Computed values

According to r2SCAN, S incorporated on the F sublattice in alpha-aluminum fluoride (space group R-3c) (remark: this charge state isn't settled) has a Q_Bader(S), q = +5 of 2.90 e, a Q_Bader(S), q = +4 of 2.10 e, a Q_Bader(S), q = +2 of 0.55 e, a Q_Bader(S), q = +1 of -0.14 e, a Q_Bader(S), q = 0 of -0.78 e and a Q_Bader(S), q = -1 of -1.51 e.
According to r2SCAN, S incorporated on the O sublattice in beta-gallium oxide (space group C2/m) (4i site, CN = 3 (Ga), mean d = 1.91 Å) has a Q_Bader(S), q = +6 of 2.62 e, a Q_Bader(S), q = +2 of -0.02 e and a Q_Bader(S), q = 0 of -1.00 e.
According to r2SCAN, S incorporated on the O sublattice in monoclinic hafnium oxide (space group P2_1/c) (Wyckoff position 4e, coordinated by 3 Hf and 1 O at an average distance of 2.19 Å) has a Q_Bader(S), q = +6 of 2.57 e, a Q_Bader(S), q = +4 of 0.89 e, a Q_Bader(S), q = +2 of -0.15 e, a Q_Bader(S), q = 0 of -1.16 e and a Q_Bader(S), q = -2 of -1.31 e.
At the r2SCAN level, S incorporated on the O sublattice in alpha-beryllium oxide (remark: may be far off, from a poor partition) shows a Q_Bader(S), q = +4 of 0.86 e, a Q_Bader(S), q = +3 of 0.28 e, a Q_Bader(S), q = +2 of -0.42 e, a Q_Bader(S), q = +1 of -1.04 e, a Q_Bader(S), q = 0 of -1.66 e and a Q_Bader(S), q = -2 of -1.68 e.
At the r2SCAN level, a substitutional S atom in diamond-cubic germanium shows a Q_Bader(S), q = +2 of -0.75 e, a Q_Bader(S), q = +1 of -0.73 e and a Q_Bader(S), q = 0 of -0.71 e.
At the r2SCAN level, S incorporated on the O sublattice in rhombohedral yttrium oxyfluoride shows a Q_Bader(S), q = -3 of -1.32 e and a Q_Bader(S), q = -4 of -1.33 e.
At the r2SCAN level, S incorporated on the O sublattice in B-tantalum pentoxide (space group C2/c) (Wyckoff position 4e, coordinated by 2 Ta at 1.91 Å on average) shows a Q_Bader(S), q = +6 of 2.54 e and a Q_Bader(S), q = 0 of -0.94 e.
At the r2SCAN level, S on O's site in alpha-Al2O3 (space group R-3c) shows a Q_Bader(S), q = +4 of 0.99 e, a Q_Bader(S), q = +2 of -0.50 e, a Q_Bader(S), q = +1 of -1.12 e and a Q_Bader(S), q = 0 of -1.67 e.